Formula, Space group, Functional, Result
Tl5Zr2F13, C2/m, r2SCAN, Tl 6s electron count per atom (filled states) 1.9; occupied Tl 6s band center relative to the valence band maximum -1.70 eV; Tl 6p electron count per atom (filled states) 0.4; occupied Tl 6p band center relative to the valence band maximum -2.99 eV; Zr 4d electron count per atom (filled states) 1.5; occupied Zr 4d band center relative to the valence band maximum -3.88 eV
Rb2KWO3F3, #42, r2SCAN, Rb 4p electron count per atom (filled states) 6.0; occupied Rb 4p band center relative to the valence band maximum -9.18 eV; K 3p electron count per atom (filled states) 6.0; occupied K 3p band center relative to the valence band maximum -11.15 eV; W 5d electron count per atom (filled states) 3.1; occupied W 5d band center relative to the valence band maximum -3.97 eV
Ca2Pt4Ge3Sb, #115, r2SCAN, Sb 5s electron count per atom (filled states) 1.6; centroid of the occupied Sb 5s PDOS (EF = 0) -10.23 eV; Sb 5p electron count per atom (filled states) 3.5; centroid of the occupied Sb 5p PDOS (EF = 0) -4.33 eV
BaBe2N2, I4/mcm, r2SCAN, Ba 5p electron count per atom (filled states) 5.9; occupied Ba 5p band center relative to the valence band maximum -11.89 eV; N 2p electron count per atom (filled states) 4.4; occupied N 2p band center relative to the valence band maximum -1.95 eV
C17H13NO3, #2, r2SCAN+rVV10, N 2p electron count per atom (filled states) 3.2; occupied N 2p band center relative to the valence band maximum -4.97 eV
UIrGe, Pnma, r2SCAN, Ge 4s electron count per atom (filled states) 1.3; centroid of the occupied Ge 4s PDOS (EF = 0) -9.31 eV; Ge 4p electron count per atom (filled states) 2.6; centroid of the occupied Ge 4p PDOS (EF = 0) -3.55 eV
VMo2Rh3, Cmmm, r2SCAN, V 3d electron count per atom (filled states) 3.8; centroid of the occupied V 3d PDOS (EF = 0) -1.86 eV; Mo 4d electron count per atom (filled states) 5.2; centroid of the occupied Mo 4d PDOS (EF = 0) -2.78 eV; Rh 4d electron count per atom (filled states) 8.2; centroid of the occupied Rh 4d PDOS (EF = 0) -3.18 eV
La2CdSi2, P4/mbm, r2SCAN, Si 3p electron count per atom (filled states) 3.0; centroid of the occupied Si 3p PDOS (EF = 0) -2.25 eV
RbBaVF6, #156, r2SCAN+U, Rb 4p electron count per atom (filled states) 6.0; occupied Rb 4p band center relative to the valence band maximum -9.64 eV; Ba 5p electron count per atom (filled states) 6.0; occupied Ba 5p band center relative to the valence band maximum -11.93 eV; V 3d electron count per atom (filled states) 2.9; occupied V 3d band center relative to the valence band maximum -2.39 eV
Mn2Pt5In, #55, r2SCAN, Mn 3d electron count per atom (filled states) 5.4; centroid of the occupied Mn 3d PDOS (EF = 0) -3.14 eV; Pt 5d electron count per atom (filled states) 9.1; centroid of the occupied Pt 5d PDOS (EF = 0) -3.34 eV; In 5s electron count per atom (filled states) 1.2; centroid of the occupied In 5s PDOS (EF = 0) -7.10 eV
Au2GaSn8, #12, r2SCAN, Au 5d electron count per atom (filled states) 9.6; centroid of the occupied Au 5d PDOS (EF = 0) -5.29 eV; Ga 4s electron count per atom (filled states) 1.3; centroid of the occupied Ga 4s PDOS (EF = 0) -6.27 eV; Ga 4p electron count per atom (filled states) 2.1; centroid of the occupied Ga 4p PDOS (EF = 0) -4.41 eV
Tl3CeBr2Cl6, #10, r2SCAN+rVV10, Tl 6s electron count per atom (filled states) 1.8; occupied Tl 6s band center relative to the valence band maximum -3.66 eV; Tl 6p electron count per atom (filled states) 0.9; Ce 5d electron count per atom (filled states) 1.9; Ce 4f electron count per atom (filled states) 1.0; occupied Ce 4f band center relative to the valence band maximum -1.96 eV
Lu2GeO5, #15, r2SCAN, Ge 4p electron count per atom (filled states) 1.0; occupied Ge 4p band center relative to the valence band maximum -4.03 eV; O 2p electron count per atom (filled states) 5.0; occupied O 2p band center relative to the valence band maximum -2.17 eV
Ca2Ir3Sn5, #36, r2SCAN, Ir 5d electron count per atom (filled states) 8.3; centroid of the occupied Ir 5d PDOS (EF = 0) -2.52 eV; Sn 5s electron count per atom (filled states) 1.5; centroid of the occupied Sn 5s PDOS (EF = 0) -7.64 eV; Sn 5p electron count per atom (filled states) 2.8; centroid of the occupied Sn 5p PDOS (EF = 0) -3.31 eV
Cs2Cr(NO3)5, #154, r2SCAN+U, Cs 5p electron count per atom (filled states) 6.0; occupied Cs 5p band center relative to the valence band maximum -5.47 eV; Cr 3d electron count per atom (filled states) 4.1; occupied Cr 3d band center relative to the valence band maximum -1.80 eV; N 2p electron count per atom (filled states) 1.8; occupied N 2p band center relative to the valence band maximum -7.72 eV
Sr2YMn2GaO7, #46, r2SCAN+U, Y 4d electron count per atom (filled states) 1.3; occupied Y 4d band center relative to the valence band maximum -4.19 eV; Mn 3d electron count per atom (filled states) 5.2; occupied Mn 3d band center relative to the valence band maximum -3.20 eV; Ga 4s electron count per atom (filled states) 0.5; occupied Ga 4s band center relative to the valence band maximum -7.87 eV
KCoO2, #122, r2SCAN+U, K 3p electron count per atom (filled states) 6.0; occupied K 3p band center relative to the valence band maximum -12.83 eV; Co 3d electron count per atom (filled states) 6.8; occupied Co 3d band center relative to the valence band maximum -4.55 eV; O 2p electron count per atom (filled states) 5.2; occupied O 2p band center relative to the valence band maximum -2.69 eV
AgCoF5, #12, r2SCAN+U, Ag 4d electron count per atom (filled states) 9.3; occupied Ag 4d band center relative to the valence band maximum -2.26 eV; Co 3d electron count per atom (filled states) 6.6; occupied Co 3d band center relative to the valence band maximum -5.04 eV; F 2p electron count per atom (filled states) 5.7; occupied F 2p band center relative to the valence band maximum -3.17 eV
Ba4Ag3Te, #6, r2SCAN, Ba 5p electron count per atom (filled states) 6.0; centroid of the occupied Ba 5p PDOS (EF = 0) -14.59 eV; Ag 4d electron count per atom (filled states) 9.9; centroid of the occupied Ag 4d PDOS (EF = 0) -4.95 eV; Te 5s electron count per atom (filled states) 1.9; centroid of the occupied Te 5s PDOS (EF = 0) -11.62 eV
Pt2SnGe2, #12, r2SCAN, Pt 5d electron count per atom (filled states) 9.0; centroid of the occupied Pt 5d PDOS (EF = 0) -4.11 eV; Sn 5s electron count per atom (filled states) 1.6; centroid of the occupied Sn 5s PDOS (EF = 0) -7.49 eV; Sn 5p electron count per atom (filled states) 2.5; centroid of the occupied Sn 5p PDOS (EF = 0) -3.57 eV
La2NiO4, P42/ncm, r2SCAN+U, O 2p electron count per atom (filled states) 4.9; occupied O 2p band center relative to the valence band maximum -2.73 eV
RaGa2, P6/mmm, r2SCAN, Ga 4s electron count per atom (filled states) 1.2; centroid of the occupied Ga 4s PDOS (EF = 0) -6.22 eV; Ga 4p electron count per atom (filled states) 2.5; centroid of the occupied Ga 4p PDOS (EF = 0) -2.19 eV
LiVO(PO4)·2H2O, #64, r2SCAN+U, V 3d electron count per atom (filled states) 3.0; occupied V 3d band center relative to the valence band maximum -3.46 eV; H 1s electron count per atom (filled states) 0.4; occupied H 1s band center relative to the valence band maximum -8.57 eV; P 3p electron count per atom (filled states) 1.0; occupied P 3p band center relative to the valence band maximum -6.68 eV
Cd3Sc2Ge3O12, #230, r2SCAN, Ge 4p electron count per atom (filled states) 1.0; occupied Ge 4p band center relative to the valence band maximum -3.57 eV; O 2p electron count per atom (filled states) 5.1; occupied O 2p band center relative to the valence band maximum -2.03 eV